Crystal; Space group; System; Functional; Surface energy [J/m²]
InSc5N6; C2/m, #12; (100)-oriented surface, 6.8 Å film; r2SCAN; 1.4
Al2CS; R-3m, #166; (11-20)-oriented surface, 8.0 Å film; PET-MAD-S 1.6 (machine-learned potential); 1.8